According to r²SCAN, monoclinic Ba3 Cu1 Pd1 (P21/m, No. 11) has a width of the hyperbolic frequency range of 0.00 eV and an avg. Im ε_inter for λ from 800 to 2500 nm of 30.
According to r²SCAN, orthorhombic Ga2 La1 Zn4 (Cmmm, No. 65) has a width of the hyperbolic frequency range of 0.00 eV and an avg. Im ε_inter for λ from 800 to 2500 nm of 29.
At the r²SCAN level, epsilon-AuSn2 shows a width of the hyperbolic frequency range of 0.00 eV and an avg. Im ε_inter for λ from 800 to 2500 nm of 67.
At the r²SCAN level, orthorhombic Ga2 Mg3 Rh3 (Immm, No. 71) shows a width of the hyperbolic frequency range of 0.00 eV and an avg. Im ε_inter for λ from 800 to 2500 nm of 36.
According to r²SCAN, orthorhombic Al6 Au1 Pd5 (Cmmm, No. 65) has a width of the hyperbolic frequency range of 0.00 eV and an avg. Im ε_inter for λ from 800 to 2500 nm of 4.0.
According to r²SCAN, Cu3SiSe4 (I-42m) has a width of the hyperbolic frequency range of 0.00 eV and an avg. Im ε_inter for λ from 800 to 2500 nm of 5.3.
At the r²SCAN+U level, tetragonal Cl2 Mn2 O5 Sr3 (I4/mmm, No. 139) shows a width of the hyperbolic frequency range of 0.38 eV and an avg. Im ε_inter for λ from 800 to 2500 nm of 2.9.
At the r²SCAN level, Mg6AgIn (P-6m2) shows a width of the hyperbolic frequency range of 0.00 eV and an avg. Im ε_inter for λ from 800 to 2500 nm of 75.